La2AlSi in P21/m, (100) surface, 17.5 Å film
functional: DFT (PBEsol)
workfunction: 3.58 eV

SnPb₃Se₂Te₂ in Cm, monoclinic, (010) face, 11.0 Å film
functional: HISS
theoretical direct gap Eg,dir: 1.030 eV

orthorhombic SnTi₃, (010) face, 15.6 Å film
functional: r²SCAN+D3(BJ)
density of states N(E) averaged over approximately EF ± 0.2 eV: 1.055 states/eV per atom

Mn2Zn5Ga in Pbam, Hg substituting for Ga, 1 in 4
functional: HSE06 hybrid DFT
density of states N(E) averaged over approximately EF ± 0.4 eV: 0.308 states/eV per atom
spin polarization around the Fermi energy: -35.49 %
net spin magnetization integrated over the cell: 27.33 μB
max. atomic spin moment ms: 3.900 μB